Crystal; Symmetry; System; Theory; Remark; Result
rhombohedral Cd4MnS5; R3m; -; r²SCAN; -; formation energy per atom -0.86 eV per atom
orthorhombic Lu6NiTl2; Immm; -; r²SCAN; -; magnetization M 0.00 Bohr magnetons per atom
hexagonal Pt2HfAl; P6_3/mmc; -; r²SCAN; -; "G-modulus 80.8 GPa; elastic modulus (E) 214 GPa"
orthorhombic KCuMnS2; Imma; -; GGA-PBE; -; magnetization M 0.00 Bohr magnetons per atom
hexagonal ZrNi2Zn3; P6/mmm; -; r²SCAN; -; magnetization M 0.00 Bohr magnetons per atom
tetragonal Pd2PtAg; P4/mmm; -; r²SCAN; -; "density ρ 13.81 g/cm^3; density of states at the Fermi level 1.015 per eV per atom"
BaYb2Au2Sb2; Immm; no spin; GGA-PBE; -; cell volume per atom 28.8 Å³/atom
tetragonal Ba2Mn4GeP3; P4/mmm; -; r²SCAN; -; "density ρ 5.09 g/cm^3; E_hull (compound itself excluded from the hull) 26 meV/atom; atomisation energy per atom 3.99 eV per atom; density of states at the Fermi level 0.09 per eV per atom"
monoclinic CsTlY2Te4; P2/m; -; r²SCAN+rVV10; -; magnetization M 0.00 Bohr magnetons per atom
cubic Pb2ScTaO6; Fm-3m; -; r²SCAN; -; formation energy per atom -2.57 eV per atom
hexagonal Tm2In; P6_3/mmc; compare: mixture; GGA-PBEsol; 4f moments left out; largest magnetic moment on any atom in GGA-PBEsol 0.00 Bohr magnetons
KFeCl4; P21/c; -; r²SCAN+U+rVV10; -; formation energy per atom -1.42 eV per atom
cubic Cs2NaAcCl6; Fm-3m; -; HSE; -; "calculated lowest direct bandgap 6.34 eV; density ρ 3.40 g/cm^3; E_hull (compound itself excluded from the hull) 34 meV/atom"
rhombohedral ScTa4N5; R-3m; -; r²SCAN; -; cell volume per atom 10.6 Å³/atom
monoclinic AgMnPdF5; Pm; -; r²SCAN+U; -; calculated lowest direct bandgap 1.77 eV
rhombohedral Ca3NiTcO6; R-3c; -; r²SCAN; -; "density ρ 4.64 g/cm^3; E_hull (compound itself excluded from the hull) 68 meV/atom; atomisation energy per atom 5.53 eV per atom"
(112)-oriented TiAl3-type VPt3 surface; -; -; r²SCAN; -; work function φ 5.16 eV
tetragonal CsCuF3; I4/mcm; -; r²SCAN; -; magnetization M 0.20 Bohr magnetons per atom
monoclinic SnSi2O5; C2/c; -; HSE; -; calculated band gap 4.58 eV
cubic K2LaIO6; Fm-3m; -; r²SCAN+rVV10; -; cell volume per atom 15.2 Å³/atom
rhombohedral RbCd3RhO5; R3m; non-spin-polarized; r²SCAN; -; "density ρ 7.42 g/cm^3; atomisation energy per atom 3.49 eV per atom"
trigonal AgScP2Se6; P-31c; start: r²SCAN; GW (G0W0 from r²SCAN); -; calculated band gap 2.66 eV
Y2Hf2O7 pyrochlore; -; -; r²SCAN; -; "density ρ 7.51 g/cm^3; E_hull (compound itself excluded from the hull) 34 meV/atom; atomisation energy per atom 7.55 eV per atom"
antiperovskite MgNi3C; -; -; GGA-PBEsol; -; formation energy per atom -0.17 eV per atom